Simulation summary

DFT-r2SCAN gives TlCoPaS3 (Cmcm, orthorhombic) (300 K) a median mean free path of heat carriers of 4.9 nm, a median v_g of heat-carrying phonons of 1.3 km/s and a median τ of heat-carrying phonons of 3.7 ps.
r2SCAN+rVV10 gives Sr5Sb3F (I4/mcm) (at 600 K) a median mean free path of heat carriers of 4.2 nm, a median v_g of heat-carrying phonons of 1.8 km/s and a median τ of heat-carrying phonons of 2.2 ps.
r2SCAN+U gives MnP2O7 (P21, monoclinic) (600 K) a median mean free path of heat carriers of 8.6 nm, a median v_g of heat-carrying phonons of 3.4 km/s and a median τ of heat-carrying phonons of 2.2 ps.
r2SCAN+U predicts that LiCaUF8 (I-4, tetragonal) (300 K) has a median mean free path of heat carriers of 22 nm, a median v_g of heat-carrying phonons of 2.2 km/s and a median τ of heat-carrying phonons of 8.0 ps.